First-principles data

[rVV10] trigonal W2MoSe2Te4 (P3m1, no. 156): lattice parameter a = 3.508 Å, c-axis lattice parameter = 21.43 Å, ρ = 8.229 g cm⁻³, nearest-neighbor distance averaged over all atoms = 2.704 Å
[HSE06] tetragonal Pb4MnSe2Te3 (I4mm, no. 107), -2.4% equibiaxial strain in (001) (remark: not the ground state): net magnetization = 0.50 μB/atom